At the RPBE on r2SCAN+rVV10 geometries level, the short-circuited TiN(111)/Pca2_1-Hf<sub>0.5</sub>Zr<sub>0.5</sub>O<sub>2</sub>(001)/TiN(111) heterostructure with each electrode terminated by its Ti plane (8 cation planes thick, ordered alloy, rock-salt TiN strained to fit the film, abrupt single-domain model, polarization counted from cubic fluorite, with 1 O removed for each outermost cation at its top interface, polarized away from the top interface) (remark: not checked against measurements; an energy is sensitive to spin; the film became distorted at an interface; the reference film became distorted at an interface; includes any change in the interface's reconstruction) shows an energy relative to the stoichiometric interface (O<sub>2</sub> reference at 0 K, uncorrected) of 4.75 eV per O removed.

At the RPBE on r2SCAN+rVV10 geometries level, the CoSi<sub>2</sub>(001)/Pca2_1-Hf<sub>0.5</sub>Zr<sub>0.5</sub>O<sub>2</sub>(001)/CoSi<sub>2</sub>(001) junction in short circuit with Si termination of both electrodes (8 cation planes thick, ordered alloy, fluorite-type CoSi2 strained to fit the film, abrupt single-domain model, polarization counted from cubic fluorite, with 1 O removed for each outermost cation at its top interface, polarized away from the top interface) (remark: not checked against measurements; the electrode is strained by up to 5.1%; includes any change in the interface's reconstruction) shows an energy relative to the stoichiometric interface (O<sub>2</sub> reference at 0 K, uncorrected) of 3.23 eV per O removed.

According to PBEsol with a finer k-mesh on r2SCAN+rVV10 geometries, an MFM capacitor at V = 0 (film: Pca21 Hf<sub>0.5</sub>Zr<sub>0.5</sub>O<sub>2</sub> (001), both electrodes: Mo (110)) (8 cation planes thick, ordered alloy, bcc Mo strained to fit the film, abrupt single-domain model, polarization counted from cubic fluorite, with 1 O removed for each outermost cation at its top interface, polarized toward the top interface) (remark: not checked against measurements; includes any change in the interface's reconstruction) has an energy relative to the stoichiometric interface (O<sub>2</sub> reference at 0 K, uncorrected) of 4.51 eV per O removed.

At the PBEsol on r2SCAN+rVV10 geometries level, an MFM capacitor at V = 0 (film: Pca21 Hf<sub>0.5</sub>Zr<sub>0.5</sub>O<sub>2</sub> (111), both electrodes: Ru (0001)) (6 cation planes thick, ordered alloy, hcp Ru strained to fit the film, abrupt single-domain model, polarization counted from cubic fluorite, with 1 O removed for each outermost cation at its top interface, polarized toward the top interface) (remark: not checked against measurements; includes any change in the interface's reconstruction) shows an energy relative to the stoichiometric interface (O<sub>2</sub> reference at 0 K, uncorrected) of 4.04 eV per O removed.

According to RPBE on r2SCAN+rVV10 geometries, an MFM capacitor at V = 0 (film: Pca21 Hf<sub>0.5</sub>Zr<sub>0.5</sub>O<sub>2</sub> (001), both electrodes: W (110)) (8 cation planes thick, ordered alloy, bcc W strained to fit the film, abrupt single-domain model, polarization counted from cubic fluorite, with 1 O removed for each outermost cation at its top interface, polarized away from the top interface) (remark: not checked against measurements; includes any change in the interface's reconstruction) has an energy relative to the stoichiometric interface (O<sub>2</sub> reference at 0 K, uncorrected) of 3.64 eV per O removed.